PBEsol predicts that the GaInP₂ (112̄0) surface (P3m1, No. 156) (slab thickness = 10.0 Å) has an E_vac − E_CBM of 4.0 eV.
HSE06@PBE gives an ultrathin sheet of Sb₄Se₃Te₃ (Cm, No. 8) (layer count 3) (remark: doubtful) an E_vac − E_CBM of 4.2 eV.
PBEsol predicts that the Hf₂KLaO₆ (100) surface (I4̄2m, No. 121) (slab thickness = 8.5 Å) has an E_vac − E_CBM of 2.3 eV.
SCAN predicts that the (11-20) surface of GaAlSb2 (R3m) (8.7 Å film) has an E_vac − E_CBM of 4.1 eV.
LDA gives an ultrathin sheet of Ge₂Sb₄SeTe₇ (Cm, No. 8) (1 layer thick) (remark: doubtful) an E_vac − E_CBM of 5.0 eV.
PBE gives the (001) surface of CaSnO3 (Pnma) (5.6 Å film) an E_vac − E_CBM of 3.5 eV.
HSE06@PBE gives the (11-20) surface of GaAlN2 (P3m1) (6.3 Å film) an E_vac − E_CBM of 3.2 eV.
PBE0@PBE predicts that the In₂SSe (100) surface (Pmn2₁, No. 31) (slab thickness = 8.2 Å) has an E_vac − E_CBM of 3.9 eV.
r2SCAN predicts that a sheet of As2Se3 (C2/m) (2 layers) has an E_vac − E_CBM of 4.4 eV.
PBEsol gives the scheelite GeHfO₄ (001) surface (slab thickness = 7.8 Å) an E_vac − E_CBM of 3.9 eV.
PW91 predicts that the tetragonal zircon BiO₄V (110) surface (I4₁/amd, No. 141) (slab thickness = 5.2 Å) has an E_vac − E_CBM of 4.5 eV.
PBE gives a slab model of the (112̄0) surface of As₂CdSi (roughly 8 angstroms thick, using the ordered phase's crystallographic axes, outermost arsenic atoms replaced by antimony) an E_vac − E_CBM of 4.4 eV.